At the r2SCAN+D4+SOC level, monoclinic C₁₂H₈AuN₅O₃ in C2 (under biaxial strain of +0.75% in the (001) plane) shows a strain energy per atom of 0.109 meV/atom and a mean in-plane normal stress in the tension-positive convention of 0.235 GPa. At the r2SCAN level, monoclinic Al₂Ti₂O₇ in C2/c (+0.75% uniaxial deformation along [001]) shows a strain energy per atom of 0.196 meV/atom and a uniaxial stress (+ tensile, − compressive) of 1.096 GPa. According to r2SCAN+D3(BJ)-ATM, monoclinic LiH₄PCO₃ in P2₁/c (-1.2% uniaxial deformation along [010]) has a strain energy per atom of 0.170 meV/atom and a uniaxial stress (+ tensile, − compressive) of -0.446 GPa. At the PET-MAD-S 1.6 (machine-learned potential) level, monoclinic NbAu₆Ag in C2/m (-3.6% uniaxial deformation along [001]) shows a strain energy per atom of 3.225 meV/atom and a uniaxial stress (+ tensile, − compressive) of -1.515 GPa.